Simulation summary

We ran GGA-PBEsol on Pt4AsTe2 [R3m, rhombohedral] and found that its square-wire resistivity ρ (w = 8 nm, T = 300 K, SOC included) is 31.3 μΩ·cm.